the aqueous cleavage of the Ge-Ge bond of GeH3-GeH3 (a cluster model of germanium) by OH⁻, 3 further explicit waters, etchant at 1 mol/L, direct path with no adduct | ωB97M-V/C-PCM//B3LYP-D4 (remark: this method missed its lab check; the change with temperature is unreliable; ωB97M-V's barriers for Ge and SiGe are far above those from measured etch rates) | log10 of the Eyring rate per bond in s⁻¹ (80 °C, 1 mol/L of etchant) -2.2
Ge–Cl bond cleavage in Ge(OH)₃-Cl by H₃PO₄ in aqueous solution, 1 M etchant, 3 more waters treated explicitly, associative channel | LC-ωPBE-D3(BJ)/SMD//B3LYP-D4 (remark: this method missed its lab check; the change with temperature is unreliable) | log10 of the Eyring rate per bond in s⁻¹ (80 °C, 1 mol/L of etchant) 6.7 | log10 of the Eyring rate per bond in s⁻¹ (160 °C, 1 mol/L of etchant) 5.7
the aqueous cleavage of the Ga-N bond of Ga(OH)2(H2O)-NH2 (a cluster model of GaN) by H3PO4, 3 further explicit waters, etchant at 1 mol/L, a path on which the metal first binds the new group | PBE0-D3(BJ)/SMD//B3LYP-D4 (remark: this method missed its lab check; the change with temperature is unreliable; the metal has fewer neighbors than in many solids, so may react far more easily than its film; the metal may hold too few waters; ωB97M-V's barriers on metals are below measured ones) | log10 of the Eyring rate per bond in s⁻¹ (80 °C, 1 mol/L of etchant) 4.5 | log10 of the Eyring rate per bond in s⁻¹ (160 °C, 1 mol/L of etchant) 6.1
the aqueous cleavage of the As-O bond of As(OH)2-OAs(OH)2 (a cluster model of the native oxide of a III-V compound of As) by HF with H3O⁺, 3 further explicit waters, etchant at 1 mol/L, its parts already together, direct path with no adduct | r2SCAN-D4/SMD//B3LYP-D4 (remark: this method missed its lab check; the change with temperature is unreliable) | log10 of the Eyring rate per bond in s⁻¹ (80 °C, 1 mol/L of preassociated etchant) 3.9
aqueous cleavage of the P-O bond of PO(OH)2-OPO(OH)2 (a cluster model of phosphosilicate glass) by F⁻, 1 M etchant, 3 more waters treated explicitly, associative channel | LC-ωPBE-D3(BJ)/SMD//B3LYP-D4 (remark: this method missed its lab check; the change with temperature is unreliable) | log10 of the Eyring rate per bond in s⁻¹ (80 °C, 1 mol/L of etchant) 0.5
H₃PO₄-mediated Si–N bond cleavage in the Si(NH₂)₃-N(SiH₃)₂ cluster model of SiN_x in water, 1 M etchant, 3 more waters treated explicitly, associative channel | ωB97M-V/C-PCM//B3LYP-D4 (remark: this method missed its lab check; the change with temperature is unreliable; probably overstates the barrier, as another protonated group would leave first; ωB97M-V's Si-N barriers are far below those from measured etch rates) | log10 of the Eyring rate per bond in s⁻¹ (80 °C, 1 mol/L of etchant) 1.2 | log10 of the Eyring rate per bond in s⁻¹ (160 °C, 1 mol/L of etchant) 3.2
aqueous cleavage of the Si-O bond of Si(OH)2(O⁻)-OSiH3 (a cluster model of SiO2 in an alkali) by HF with H3O⁺, associative mechanism, 3 additional explicit waters, preformed etchant complex at 1 mol/L | ωB97M-V/C-PCM//B3LYP-D4 (remark: this method missed its lab check; the change with temperature is unreliable) | log10 of the Eyring rate per bond in s⁻¹ (80 °C, 1 mol/L of preassociated etchant) 7.2
the aqueous cleavage of the Si-Si bond of SiH2(OH)-SiH2CH3 (a cluster model of carbon-doped silicon) by OH⁻, 3 further explicit waters, etchant at 1 mol/L, associative path | LC-ωPBE-D3(BJ)/SMD//B3LYP-D4 (remark: this method missed its lab check; the change with temperature is unreliable) | log10 of the Eyring rate per bond in s⁻¹ (80 °C, 1 mol/L of etchant) 0.9
HF₂⁻ attack on a Ge(SiH₃)(OH)₂-SiH₃ cluster representing SiGe with Ge–Si bond rupture in aqueous medium, 1 M etchant, 3 more waters treated explicitly, associative channel | DLPNO-CCSD(T)/CBS//B3LYP-D4 plus ωB97M-V/SMD solvation (remark: this method missed its lab check; the change with temperature is unreliable; ωB97M-V's barriers for Ge and SiGe are far above those from measured etch rates) | log10 of the Eyring rate per bond in s⁻¹ (80 °C, 1 mol/L of etchant) -10.6
Si–O bond cleavage in Si(OSiH₃)F₂-OSiH₃ (SiO₂ cluster model) by OH⁻ and N(CH₃)₄⁺ in aqueous solution, associative mechanism, 3 additional explicit waters, preformed etchant complex at 1 mol/L | r2SCAN-D4/SMD//B3LYP-D4 (remark: this method missed its lab check; the change with temperature is unreliable) | log10 of the Eyring rate per bond in s⁻¹ (80 °C, 1 mol/L of preassociated etchant) 4.5
Ge-H bond breaking on germanium with H2O as the attacking species (GeH(GeH₃)₂-H cluster, aq.), 2 additional explicit water molecules, pure water, direct pathway without an adduct | LC-ωPBE-D3(BJ)/SMD//B3LYP-D4 (remark: this method missed its lab check; the change with temperature is unreliable; ωB97M-V's barriers for Ge and SiGe are far above those from measured etch rates) | log10 of the Eyring rate per bond in s⁻¹ (80 °C, in pure water) -20.6 | log10 of the Eyring rate per bond in s⁻¹ (160 °C, in pure water) -15.9
the aqueous cleavage of the Si-Si bond of Si(OH)F-Si on an edge of a ten-atom cage cut from silicon and capped with H, as on a (100) face (a cluster model of silicon) by water, 3 further explicit waters, in pure water, direct path with no adduct | LC-ωPBE-D3(BJ)/SMD//B3LYP-D4 (remark: this method missed its lab check; the change with temperature is unreliable) | log10 of the Eyring rate per bond in s⁻¹ (80 °C, in pure water) -1.8 | log10 of the Eyring rate per bond in s⁻¹ (160 °C, in pure water) -0.7
HF-mediated B–O bond cleavage of [BF₃-OH]⁻ in water, direct reaction in 1 M etchant without forming an adduct, 3 extra explicit solvent waters | LC-ωPBE-D3(BJ)/SMD//B3LYP-D4 (remark: this method missed its lab check; the change with temperature is unreliable) | log10 of the Eyring rate per bond in s⁻¹ (80 °C, 1 mol/L of etchant) -5.7
aqueous oxidation of the Si-B bond of Si(OH)3-BH3⁻ (a cluster model of boron-doped silicon) by H2O2, extra explicit H2O: 3, etchant: 1 mol/L, mechanism: one-step oxidation | r2SCAN-D4/SMD//B3LYP-D4 (remark: this method missed its lab check; the change with temperature is unreliable; B3LYP-D4 and ωB97M-V disagree, so the saddle may be misplaced) | log10 of the Eyring rate per bond in s⁻¹ (80 °C, 1 mol/L of etchant) 0.7
Si–Si hydrolysis of Si(SiH₃)(OH)₂-SiH₃ (silicon cluster model, aqueous, HF-assisted), direct reaction in 1 M etchant without forming an adduct, 3 extra explicit solvent waters | DLPNO-CCSD(T)/CBS//B3LYP-D4 plus ωB97M-V/SMD solvation (remark: this method missed its lab check; the change with temperature is unreliable) | log10 of the Eyring rate per bond in s⁻¹ (80 °C, 1 mol/L of etchant) -5.5
cleavage of the Si–N bond by HF in water for the Si(NH₂)₃-NHCH₃ cluster model of SiCN, 1 M etchant, 3 more waters treated explicitly, associative channel | DLPNO-CCSD(T)/CBS//B3LYP-D4 plus ωB97M-V/SMD solvation (remark: this method missed its lab check; the change with temperature is unreliable; ωB97M-V's Si-N barriers are far below those from measured etch rates) | log10 of the Eyring rate per bond in s⁻¹ (80 °C, 1 mol/L of etchant) 9.0